Simulation summary

compound & symmetry & case & theory & remark & result \\
\hline
potassium aluminum selenide (KAlSe$_2$) & I4/mcm & +1.2% biaxial strain in the (001) plane & MACE-MPA-0 (machine-learned potential) & - & energy relative to the unstrained structure 1.204 meV atom⁻¹; half-trace of the in-plane stress tensor (compression negative) 0.570 GPa \\
indium scandium nitride (InSc$_3$N$_4$) & R3m & +2.4% biaxial strain in the (0001) plane & SevenNet-l3i5 (machine-learned potential) & - & energy relative to the unstrained structure 12.55 meV atom⁻¹; half-trace of the in-plane stress tensor (compression negative) 5.406 GPa \\
Sr2Pt4AgSb3 & P-4m2 & -1.5% uniaxial strain along [001] & OFR2 & - & energy relative to the unstrained structure 0.775 meV atom⁻¹; tension-positive uniaxial stress -0.893 GPa \\
Co-Ni compound Co$_7$Ni$_5$ & Pmm2 & +3% uniaxial strain along [001], other dimensions held & HISS & doubtful & energy relative to the unstrained structure -26.08 meV atom⁻¹; tension-positive uniaxial stress 4.473 GPa \\
Sc5Pt4Li & P4/mmm & -2.4% biaxial strain in the (001) plane, other dimensions held & r²SCAN & doubtful & energy relative to the unstrained structure 20.19 meV atom⁻¹ \\
Al$_2$As$_3$B & Imm2 & +2.25% shear strain between [001] and [100] & PET-MAD-S 1.6 (machine-learned potential) & - & energy relative to the unstrained structure 2.365 meV atom⁻¹; stress in shear 1.672 GPa \\
manganese gallium silicide (Mn$_2$Ga$_2$Si) & P$\bar{3}$m1 & -3% biaxial strain in the (0001) plane, other dimensions held & LDA & - & energy relative to the unstrained structure 34.26 meV atom⁻¹; half-trace of the in-plane stress tensor (compression negative) -14.06 GPa \\
ReSTe & F$\bar{4}$3m & -1.5% uniaxial strain along [110] & r²SCAN & - & energy relative to the unstrained structure 2.002 meV atom⁻¹; tension-positive uniaxial stress -1.999 GPa \\